crystal	symmetry	case	theory	remark	result
arsenic(III) telluride	-	S replacing As (S_As) (3-fold site) in a sheet, doped with 8.33% sulfur	optB86b-vdW	-	computed energy separation between the highest filled and lowest empty states 0.000 eV
Ta2W2CN	P2/m	neutral N monovacancy (V_N), cell size N_atoms = 24	r²SCAN	-	electronic DOS in a window of about ±0.4 eV centered on the Fermi energy 0.464 states/eV per atom
CdZnCl4 (cadmium zinc chloride)	C2/m	two-dimensional (2D) nanosheet, layer number N = 1	RPBE+D3	doubtful: it includes the strain energy of another functional's geometry	formation energy from the elements -1.06 eV per atom
Pb3CdTe4 (lead cadmium telluride)	C2/m	(100) facet, film thickness 21.9 Å	r²SCAN	-	ionisation energy 4.25 eV
W2S3Se	Pm	-	vdW-DF-cx	-	computed energy gap 0.99 eV
Ge3Sb2Se6	R3m	-	LDA	-	electronic DOS in a window of about ±0.4 eV centered on the Fermi energy 0.185 states/eV per atom
hexagonal argentous oxide	-	-	r²SCAN	-	electronic DOS in a window of about ±0.4 eV centered on the Fermi energy 0.482 states/eV per atom
ZrAsBr	P3m1	sheet, 3 layers	HSE06@PBE	doubtful: differences from other cells or methods may come from unequal k-meshes, smearings or other settings	electron affinity (EA) 5.42 eV
Sn2HfGeN4	Cm	Sb substituting for Ge, 1 in 4	BLYP	-	net magnetic moment of the simulation cell (spin only) 0.967 μ_B; maximum site-projected spin moment 0.172 μ_B
intermetallic TiNbAl6(010) surface	C2/m	film thickness 5.8 Å	GGA-PBE	-	electronic DOS in a window of about ±0.2 eV centered on the Fermi energy 0.804 states/eV per atom
InAlZnO4 (indium aluminum zinc oxide)	R3m	(11-20) facet, film thickness 8.2 Å	PBE+D3	doubtful: it includes the strain energy of another functional's geometry	surface formation energy 1.33 J/m^2
CuSnO2 (copper tin oxide)	P4mm	-	SevenNet-l3i5 (machine-learned potential)	doubtful: it includes the strain energy of another functional's geometry	formation energy from the elements -0.85 eV per atom